Simulation summary

With PBEsol ΔSCF on r2SCAN+rVV10 geometries, we obtain for a surface Zr atom (bonded to 8 O; 1.9 Å below the adsorbate-free surface's top heavy atom) beside intact adsorbed BCl3 on ZrO2(-111) (monoclinic, hydroxylated, bridging OH at 4.5 nm⁻²) (areal coverage of 0.75 per square nanometer) (remark: its lab check passed, but had no case like this; its calibration, in a metal, may not carry over; a bond of the surface opens; less sure for a transition metal in a compound) a Zr 3d5/2 BE (vs. E_vac of the adsorbate-free surface, one-point calibration to experiment) of 185.98 eV.